DFT results

GGA-PBEsol gives the (10-10) surface of Mg3Y3IrPt2 (P-62m) (12.6 Å film) an electron work function of 3.2 eV. vdW-DF2 predicts that the Zr_Sc defect in BaSc2Pt2 (I4/mmm, No. 139) (1 out of 10) (remark: doubtful: it includes the strain energy of another functional's geometry) has an energy of substitution of 0.7 eV. GGA-PBEsol predicts that the Cu_Sc defect in NaCl-type scandium monosulfide (1 out of 16) (remark: doubtful) has an energy of substitution of 2.8 eV. PET-MAD-S 1.6 (machine-learned potential) gives the Se_At defect (22-fold site) in BaH2At (Cm, No. 8) (1 out of 8) (remark: doubtful) an energy of substitution of 0.8 eV. GGA-PBEsol predicts that the Hg2SeTe(100) surface (Pmn21, No. 31) (t_film = 4.5 Å) has a surface energy σ of 0.1 J m⁻². HSE gives the Mn_Cr defect in Zr2Cr3Si (P63/mmc, No. 194) (1 out of 18) an electronic density of states near the Fermi level (within about 0.4 eV) of 0.647 states/eV per atom. SOGGA gives CoPtPdNi (I-4m2, No. 119) a magnetization M of 0.8 μB/atom. HSE predicts that the V_Se⁰ defect (next to 2 Bi and 1 In) in Bi2InSe4I (C2/m, No. 12) (24-atom supercell, referenced to the pure elements) (remark: doubtful: it includes the strain energy of another functional's geometry) has a defect formation energy of 1.8 eV. GGA-PBEsol predicts that the (001) surface of Pt3Sn4 (C2/m) (10.8 Å film) has an electron work function of 4.6 eV. r²SCAN gives Sc4SbBi3 (P2/c, No. 13) a heat of formation of -0.9 eV per atom. HSE gives the Ba3Al4(100) surface (Immm, No. 71) (t_film = 11.4 Å) a computed band gap of 0.0 eV. r²SCAN gives the CaNi4Sn6(100) surface (I-42m, No. 121) (t_film = 10.1 Å) a surface energy σ of 0.9 J m⁻². GGA-PBEsol predicts that Cr substituting for Si in stishovite (SiO2) (P42/mnm) (1 in 16) has an energy of substitution of 3.1 eV. vdW-DF2 predicts that BaSrH2Br4 (Pm) has an effective mass of electrons of 0.65 mₑ. HSE gives the LaCoAl(001) surface (P21/c, No. 14) (t_film = 10.1 Å) (remark: doubtful: it includes the strain energy of another functional's geometry) a surface energy σ of 1.3 J m⁻². HSE predicts that KVS2O8 (R-3, No. 148) has a computed energy gap between occupied and unoccupied states of 3.340 eV and a maximum site-projected spin moment of 1.867 μ_B. MGGAC predicts that Sc2Ni3Zn (P63/mmc, No. 194) has an electronic density of states near the Fermi level (within about 0.4 eV) of 0.603 states/eV per atom. HSE12s gives HfZrTiS6 (Cm, No. 8) a computed direct band gap of 1.538 eV. OFR2 predicts that Nb12Fe2PdRu (Fm-3, No. 202) has an electronic density of states near the Fermi level (within about 0.4 eV) of 0.826 states/eV per atom and a Nb6FeRu–Nb6FePd mixing energy (Pm-3 endmembers as reference) of -7.727 meV per atom. r²SCAN gives Sb substituting for Cd (site 2 of 2) in MgCd2Hg2Te5 (Cm) (1 in 6) (remark: doubtful: the moment doesn't fit the electron count, so bands are partly filled on this k-mesh) a M_tot per cell of 0.778 μ_B and a maximum site-projected spin moment of 0.287 μ_B. HSE predicts that the (11-20) surface of Mn2AuN (R-3m) (8.6 Å film) has a magnetization M of 1.9 μB/atom. r²SCAN gives a neutral N vacancy (next to 4 Al) in GaAl2N3 (I-4m2) (54-atom cell, from the pure elements) a defect formation energy of 6.5 eV. HSE gives the Mg_Cu defect in LaCuCdAs2 (P3m1, No. 156) (1 out of 6) a computed largest energy gap near the Fermi level of 0.605 eV and a computed energy gap between occupied and unoccupied states of 0.000 eV. HSE06+BSE predicts that PbGe4O9 (P-6c2) has a lowest direct exciton binding energy of 0.578 eV and a n_BSE(589 nm) of 2.005. In experiments on PbGe4O9 (otjisumeite), the refractive index is 1.92 (single crystal, at 589 nm, least principal value).